DFT results

rev-vdW-DF2//r²SCAN+rVV10 predicts that the reaction BuSH → C4H9S* + H* (by C-H scission; BuSH = butanethiol) on bare Ru(0001) slab (1.01 nm² periodic slab model) (remark: not checked against measurements) has a reaction energy from the separated reactants to the adsorbed products, with the surface annealed of -2.13 eV.